Calculated properties

La2MgIn9 (P-3m1), -3% biaxial strain in the (0001) plane
functional: r2SCAN
N(E) within ~0.4 eV of EF: 0.424 states/eV per atom
ΔE vs. the undeformed cell: 19.19 meV atom⁻¹
half-trace of the in-plane stress tensor (compression negative): -4.157 GPa

intermetallic FeCoSn2 (P2/m)
functional: r2SCAN
N(E) within ~0.4 eV of EF: 0.699 states/eV per atom
spin polarisation of the electronic states near the Fermi level: -32.60 %
largest single-site spin moment (m_max): 2.562 Bohr magnetons

intermetallic Zr5Sn3 (P63/mcm)
functional: PBEsol
remark: doubtful: the average over energy may be far from the value at the Fermi level itself, and can even change the other way
N(E) within ~0.4 eV of EF: 0.636 states/eV per atom

ordered Hf0.5Ti0.5TaSi4 (Pm), biaxially strained by -1.2% in the (001) plane
functional: r2SCAN
N(E) within ~0.4 eV of EF: 0.377 states/eV per atom
ΔE vs. the undeformed cell: 4.697 meV atom⁻¹
half-trace of the in-plane stress tensor (compression negative): -4.328 GPa

S6Se2Sn3V (P2/m), biaxially strained by -1.6% in the (001) plane
functional: PBE+D3(BJ)
N(E) within ~0.4 eV of EF: 0.321 states/eV per atom
spin polarisation of the electronic states near the Fermi level: 51.58 %
largest single-site spin moment (m_max): 0.882 Bohr magnetons
ΔE vs. the undeformed cell: 4.862 meV atom⁻¹
half-trace of the in-plane stress tensor (compression negative): -2.249 GPa

ZnSn5Se6 (Cmm2)
functional: LDA
N(E) within ~0.4 eV of EF: 0.212 states/eV per atom

IrRh2Co9 (P-62m)
functional: r2SCAN
remark: doubtful: the average over energy may be far from the value at the Fermi level itself, and can even change the other way
N(E) within ~0.4 eV of EF: 0.876 states/eV per atom

silver lead telluride (Ag2PbTe3) (Cc)
functional: LDA
N(E) within ~0.4 eV of EF: 0.502 states/eV per atom

face-centered cubic lithium metal
functional: PBE+D3(BJ)
N(E) within ~0.4 eV of EF: 0.452 states/eV per atom
G_VRH: 6.12 GPa
aggregate Young's modulus Y (VRH): 16.23 GPa
E − E_bcc: -4.47 meV atom⁻¹
νH: 0.327
observed: Li (bcc, Im-3m): Young's modulus 11.7 GPa; Li (cubic, Im-3m): Poisson's ratio 0.3734 (298 K); Li (β (bcc, A2), Im-3m): shear modulus 4.2 GPa

C3Mo2N4Ti5 (Imm2), biaxially strained by +3% in the (100) plane
functional: PBEsol
remark: doubtful: the average over energy may be far from the value at the Fermi level itself, and can even change the other way
N(E) within ~0.4 eV of EF: 0.443 states/eV per atom

manganese disulfide (Pa-3), spin-polarized, FM
functional: LDA
N(E) within ~0.4 eV of EF: 0.752 states/eV per atom
spin polarisation of the electronic states near the Fermi level: -92.43 %
largest single-site spin moment (m_max): 1.048 Bohr magnetons
observed: MnS2 (pyrite, Pa-3): ordered moment 5 μB (for Mn)

ordered Hf0.25Zr0.25Ti0.5Si2 (Cm), at p = 6 GPa
functional: PBE
N(E) within ~0.4 eV of EF: 0.265 states/eV per atom

TaNb2Ru9 (P4/mmm), -0.8% uniaxial strain along [110]
functional: LDA
N(E) within ~0.4 eV of EF: 1.117 states/eV per atom

Ta4InTe4Se4 (F-43m)
functional: PBE
remark: doubtful
N(E) within ~0.4 eV of EF: 0.427 states/eV per atom

Mo3ReS8 (Imm2)
functional: GFN1-xTB (tight binding)
remark: doubtful: it relaxed to a cell whose proportions differ from the given one's by over 8%
N(E) within ~0.4 eV of EF: 0.229 states/eV per atom
G_VRH: 19.52 GPa
aggregate Young's modulus Y (VRH): 52.01 GPa
νH: 0.332

ordered W0.5Mo0.5Te2 (P21/m), biaxially strained by -0.8% in the (001) plane
functional: r2SCAN
N(E) within ~0.4 eV of EF: 0.279 states/eV per atom

RuFe2Pd (P4/mmm), at 4 GPa
functional: PBEsol
remark: doubtful
N(E) within ~0.4 eV of EF: 1.245 states/eV per atom
largest single-site spin moment (m_max): 2.775 Bohr magnetons

WTi3O8 (C222)
functional: PBE
remark: doubtful
N(E) within ~0.4 eV of EF: 0.504 states/eV per atom
spin polarisation of the electronic states near the Fermi level: 49.03 %

intermetallic CrFe2CoNi8 (P4/mmm)
functional: PBE
N(E) within ~0.4 eV of EF: 1.060 states/eV per atom
spin polarisation of the electronic states near the Fermi level: -15.30 %
largest single-site spin moment (m_max): 2.945 Bohr magnetons

hafnium tantalum nitride (Hf5TaN6) (P2/m)
functional: vdW-DF-cx
N(E) within ~0.4 eV of EF: 0.303 states/eV per atom

lanthanum titanium aluminum oxide (La3Ti2AlO9) (P4/mmm)
functional: r2SCAN
N(E) within ~0.4 eV of EF: 0.307 states/eV per atom

ordered Hf0.25Zr0.5Ti0.25Si2 (Cm), shear strain of +4.5% between the [001] and [010] directions
functional: PBE
N(E) within ~0.4 eV of EF: 0.272 states/eV per atom
ΔE vs. the undeformed cell: 11.15 meV atom⁻¹
shear component of the stress tensor: 4.910 GPa

manganese iron nickel phosphide (MnFeNi2P2) (Pmn21), +2% axial strain in the [100] direction
functional: PBE
N(E) within ~0.4 eV of EF: 0.704 states/eV per atom
spin polarisation of the electronic states near the Fermi level: -45.38 %
largest single-site spin moment (m_max): 2.115 Bohr magnetons
ΔE vs. the undeformed cell: 2.519 meV atom⁻¹
uniaxial stress σ (positive in tension): 3.600 GPa

W3Mo5N8 (Pmm2), Pmm2 order with 31% unlike pairs
functional: AM05
N(E) within ~0.4 eV of EF: 0.382 states/eV per atom